compound, symmetry, functional, result, experiment
Gd-Fe-Ga-Al compound GdFe4Ga2Al6, "Immm, orthorhombic", r²SCAN, net spin moment 0.01 μB per atom, -
AgMnCl3 (silver manganese chloride), "Cmc2_1, orthorhombic", r2SCAN+rVV10, net spin moment 0.00 μB per atom, -
LiFe2OF5, "Cm, monoclinic", PBE+U, energy of the lowest non-altermagnetic order relative to the lowest altermagnetic order 35.4 meV per magnetic atom; mean altermagnetic band splitting 0.039 eV; largest altermagnetic band splitting 0.23 eV, -
SrCaP2Se6, R3, HSEsol, V/N 27.9 Å^3/atom, -
SiPH6I, "R3m, rhombohedral", r2SCAN+D4, V/N 18.4 Å^3/atom, -
NaIn2AlF6 (sodium indium aluminum fluoride), "Fm-3m, cubic", r²SCAN, formation energy -2.87 eV/atom, -
NaYF4 (sodium yttrium fluoride), "P3, trigonal", r²SCAN, modulus of rigidity 45 GPa; Young's modulus 114 GPa, -
Li2SrTiO4 (lithium strontium titanium oxide), "I-42m, tetragonal", the Bethe-Salpeter equation (on r2SCAN's bands), S1 exciton binding energy (BSE) 1.839 eV; first bright exciton energy above S1 168 meV; total oscillator strength of the lowest bright exciton 0.56 per nm³; polarization-maximized oscillator strength of the lowest bright excitonic transition 1.7 per nm³; E(S1) − E(T1) 267.0 meV, -
Hf-Re-Os compound Hf2Re3Os, "Ama2, orthorhombic", r²SCAN, formation energy -0.44 eV/atom, -
CuFeF6 (copper iron fluoride), "P2/c, monoclinic", r²SCAN, net spin moment 0.00 μB per atom, -
YCrGeO5, C2/c, r2SCAN+U, calculated band-gap energy 2.81 eV, -
Bi3SbI4, "Cm, monoclinic", r2SCAN+rVV10, V/N 40.1 Å^3/atom, -
EuRu2P2 (europium ruthenium phosphide), "I4/mmm, tetragonal", GGA-PBE, V/N 17.2 Å^3/atom, -
Os2SiB2, "I4/mmm, tetragonal", r²SCAN, net spin moment 0.00 μB per atom, -
Nb-Rh-Sn compound Nb6RhSn, "F4_132, cubic", GGA-PBE, formation energy -0.20 eV/atom, -
Li3Cr2Os3O12 (lithium chromium osmium oxide), "R3, rhombohedral", r²SCAN, formation energy -1.73 eV/atom, -
double perovskite lanthanum cobalt manganite, "P2_1/c, monoclinic", r²SCAN, calculated band-gap energy 0.87 eV, -
Ba2ZnF6 (barium zinc fluoride), "Cmce, orthorhombic", HSE, calculated band-gap energy 7.35 eV, -
Cs2BeCl4 (cesium beryllium chloride), "P2_1/m, monoclinic", r²SCAN, net spin moment 0.00 μB per atom, -
Gd2SbAs, "R-3m, rhombohedral", r2SCAN+rVV10, largest atomic magnetic moment 7.05 μB; μ_0M_s 0.00 T; magnitude of the spin polarization at the Fermi level 0.0 %; magnetic energy difference ΔE = E_other − EFM (lowest-energy other order) -7 meV per magnetic atom, -
Fe2O(BO3), "Pnma, orthorhombic", r²SCAN, formation energy -1.93 eV/atom, -
RbCdZrF7, Cmcm, r²SCAN, ρ 4.34 g/cm³; energy relative to competing phases 2 meV atom⁻¹; cohesive energy 4.80 eV/atom, -
CsCrSnS4 (cesium chromium tin sulfide), "Pm, monoclinic", r2SCAN+rVV10, ρ 3.84 g/cm³; energy relative to competing phases -16 meV atom⁻¹; cohesive energy 3.92 eV/atom, -
RuOF, "Pmn2_1, orthorhombic", r²SCAN, formation energy -1.39 eV/atom, -
Y3Fe5O12, Ia-3d, r2SCAN+U, ρ 5.15 g/cm³; energy relative to competing phases -4 meV atom⁻¹, "density 5.17 g/cm³ (cubic, single crystal, 298 K)"
Ag2HgBr4 (silver tetrabromomercurate), "I-4, tetragonal", HSEsol, calculated Eg^dir 2.32 eV; ρ 5.62 g/cm³; energy relative to competing phases 5 meV atom⁻¹, -
Yb7Pb3H2 (ytterbium lead hydride), "I4/mmm, tetragonal", r²SCAN, V/N 25.1 Å^3/atom, -
Ga2S3 (gallium sesquisulfide), "P2_1/c, monoclinic", r2SCAN+D4, net spin moment 0.00 μB per atom, -
NaAcTeF2, "R-3m, rhombohedral", HSE, net spin moment 0.00 μB per atom, -
YCuSe2 (yttrium copper selenide), "P3m1, trigonal", r2SCAN+rVV10, ρ 5.66 g/cm³; energy relative to competing phases 14 meV atom⁻¹; cohesive energy 4.89 eV/atom, "YCuSe2 (trigonal, P-3): density 5.57 g/cm³ (X-ray)"
RbAg3Cd(CN)6, "P312, trigonal", "r2SCAN+U, at the ground state's structure", estimated 5d level depth (EC − E_5d) of divalent europium -0.11 eV, -
Mn5AsTe4, "R-3m, rhombohedral", r²SCAN, formation energy -0.48 eV/atom, -